*Rh(CH₂CHCH₂)(CO)₂ → *Rh(CH₂CHCH)(CO)₂ + *H on CH₂CHCH₂*-precovered Rh(111), 2.0 CH₂CHCH₂* nm⁻², 1.01 nm² surface supercell by rev-vdW-DF2 => C-H distance in the transition state (breaking bond) 1.54 Å, magnitude of the transition state's imaginary frequency (rigid slab) 785 cm-1, net Bader charge on the adsorbate in the transition state -0.60 e, zero-point correction to the forward barrier -0.23 eV